Compound	Space group	Theory	Remark	Calculated band gap [eV]
C12H8N4Nd2O14	C2/c, monoclinic	HSE06	4f levels left out	4.54
LaRb3S6Tm2	C2/m, monoclinic	HSE06	4f levels left out	3.32
C10H16N6S	P-1, triclinic	HSE06	-	3.77
La2FePt3As4	P-4m2	r2SCAN	-	0.00